First-principles data

1. CsAgTe (space group P-6m2): DFT-PBEsol (remark: doubtful) low-frequency dielectric constant 12
2. pyrite-type SiO2 (space group Pa-3), at 6 GPa: DFT-PBEsol low-frequency dielectric constant 14 [measured: SiO2 (amorphous, fused silica) at ambient pressure: static permittivity = 4 (DC)]
3. PbMg4TeS2Se2 (space group No. 8): DFT-PBEsol low-frequency dielectric constant 25
4. Au2HPS4 (space group No. 1), biaxial ε∥ = +3%, (001) plane: DFT-PBEsol low-frequency dielectric constant 7
5. La2OS2 (space group Ibam): DFT (r2SCAN) low-frequency dielectric constant 21
6. RaSrSeTe (space group No. 160): DFT (r2SCAN) low-frequency dielectric constant 11
7. CuInBr4 (space group No. 82): DFT-PBEsol (remark: doubtful) low-frequency dielectric constant 7
8. strontium trisulfide (SrS3) (space group No. 41): DFT-PBEsol (remark: doubtful) low-frequency dielectric constant 13
9. K5H4Cl (space group No. 71), at the lattice parameters of Rb5H4Cl: SOGGA low-frequency dielectric constant 17
10. CsCu3S2 (space group P-3m1): DFT-PBEsol low-frequency dielectric constant 7
11. La4N2O3 (space group No. 12): DFT-PBEsol low-frequency dielectric constant 30
12. TeS (space group No. 1), -3% (001) biaxial strain, out-of-plane dimension fixed: DFT-PBEsol (remark: doubtful) low-frequency dielectric constant 48